DFT results

Crystal & Case & Theory & Remark & 200 °C forward rate constant, log10(k/s⁻¹) & 300 °C forward rate constant, log10(k/s⁻¹) & 400 °C forward rate constant, log10(k/s⁻¹) \\
\hline
SiH$_{4}$* → SiH$_{3}$* + H* on Mo(110) precovered with 3.6 Br/nm² & surface cell area 1.12 nm² & harmonic transition-state theory on rev-vdW-DF2 & this method missed its lab check on clean surfaces' barriers; an adsorbed state may be short-lived; it may split as it lands & 12.4 & 12.5 & 12.5 \\